Computed values

Ni3Ag2CuSn2 (space group Pm); r2SCAN; heat of formation 0.08 eV/atom
SiBiTe3 (space group P21/m); LDA (remark: doubtful: it includes the strain energy of another functional's geometry); heat of formation -0.04 eV/atom
SnSi3 (space group P-4m2); PBEsol; heat of formation 0.11 eV/atom
SnHg3Se4 (space group I4/mmm); LDA (remark: doubtful: it includes the strain energy of another functional's geometry); heat of formation -0.28 eV/atom